compound  space group  system  theory  substitution energy [eV]
tetragonal AgCsO  I4/mmm  Cl substituting for O (ClO), 1 out of 12  MACE-MPA-0 (machine-learned potential)  0.47